Calculated properties

r²SCAN+rVV10 gives the etch step *RuO + *O → RuO2(g) (the Ru is an adatom, and takes O from the terrace) on Ru(0001) + 4.0 O nm⁻² (terrace) (1.01 nm² slab cell) a Ru-O distance at the transition state (a bond that the reaction forms) of 2.50 Å, a Ru-O distance at the transition state (a bond that the reaction breaks, shortest of 3) of 2.01 Å, a Ru-O distance at the transition state (a bond that the reaction breaks, longest of 3) of 2.10 Å and a lower bound on the transition state's imaginary frequency of 197 cm-1.